| crystal | system | functional | remark | out-of-plane IR intensity per cell [km/mol] |
|---|---|---|---|---|
| clean Si(111)-2×2 with adatoms | band of the symmetric Si-H stretch of SiH3 bonded to Si (one mode per cell) at the reacting site after the step Si2H6(g) → Si2H5* + H* (at an adatom and the nearest rest atom (bare Si and bare Si)), simulation cell of 1.5 nm² | rev-vdW-DF2 | not checked against measurements; the product may have lower forms | 0.5 |
| amorphous SiO₂ surface carrying 4.1 × 10¹⁴ OH/cm² | band of the umbrella of CH3 bonded to O (mixed with the scissor of CH2 bonded to two C; 3 modes per cell) at the reacting site after the step O-H* + Si(nPr)(OMe)3 → O-Si(nPr)(OMe)2* + MeOH, simulation cell of 1.5 nm² | rev-vdW-DF2 | not checked against measurements; one small patch, and a learned potential made the glass; the product may have lower forms | 3.6 |